First-principles data

| Formula | Symmetry | Case | experimental value | Functional | Result |
|---|---|---|---|---|---|
| RuIr2Co3 | P3m1 | - | - | GGA-PBE | density 14.27 g/cm³; mean distance to the nearest neighbour 2.535 Å; lattice constant a 2.674 Å; lattice constant c 12.45 Å; mean distance from the Ir site to its 12 nearest neighbours 2.688 Å |
| Sc$_{2}$BN$_{3}$ | P$\bar{3}$m1 | - | - | GGA-PBE | density 4.178 g/cm³; mean distance to the nearest neighbour 2.085 Å; lattice constant a 3.021 Å; lattice constant c 7.178 Å; mean distance from the B site to its 6 nearest neighbours 1.985 Å |
| Ba2LaPO6 | Fm-3m | - | - | GGA-PBEsol | density 6.533 g/cm³; mean distance to the nearest neighbour 2.040 Å; lattice constant a 8.191 Å; mean distance from the P site to its 6 nearest neighbours 1.747 Å |
| Ti | Fm$\bar{3}$m | - | Ti (fcc, Fm-3m): a = 4.02 Å (film, nanostructure, nanocrystalline, initial growth stage, ion-beam sputtered); Ti (α, hexagonal, P63/mmc): density 4.5 g/cm³ | GGA-PBE | density 4.598 g/cm³; mean distance to the nearest neighbour 2.902 Å; lattice constant a 4.105 Å; mean distance from the Ti site to its 12 nearest neighbours 2.902 Å |
| AuPd | I4/mmm | - | - | r²SCAN | density 15.51 g/cm³; mean distance to the nearest neighbour 2.814 Å; lattice constant a 4.006 Å; lattice constant c 16.20 Å |
| zinc-blende SnGe | - | -1.5% biaxial strain in the (110) plane | - | GGA-PBE | density 5.388 g/cm³; mean distance to the nearest neighbour 2.669 Å; shortest distance from Ge to its first shell of neighbours 2.669 Å; longest distance from Ge to its first shell of neighbours 2.683 Å; strain normal to the (110) plane 0.969 % |
| MgGePAs | R3m | - | - | GGA-PBE | density 3.433 g/cm³; mean distance to the nearest neighbour 2.451 Å; lattice constant a 4.080 Å; lattice constant c 20.41 Å; mean distance from the As site to its 4 nearest neighbours 2.486 Å |
| WSTe | P6$_{3}$mc | - | - | PBE+D3(BJ) | density 9.315 g/cm³; mean distance to the nearest neighbour 2.522 Å; lattice constant a 3.319 Å; lattice constant c 12.84 Å; mean distance from the W site to its 6 nearest neighbours 2.571 Å |